Simulation summary

We ran r2SCAN+U on MnCrSb₂O₈ [Cmmm] and found that its Pugh's ratio B/G is 2.07, its longitudinal sound velocity is 7.37 km s⁻¹, its shear sound velocity is 4.00 km s⁻¹, its average speed of sound is 4.46 km s⁻¹, its Debye temperature (ΘD) is 596 K and its theoretical minimum κL is 1.7 W/(m·K).
We ran r2SCAN+rVV10 on C24H20N2O6 [P-1] and found that its C11 is 27.8 GPa, its C12 is 7.8 GPa, its C13 is 13.0 GPa, its C22 is 18.2 GPa, its C23 is 10.8 GPa and its C33 is 18.6 GPa.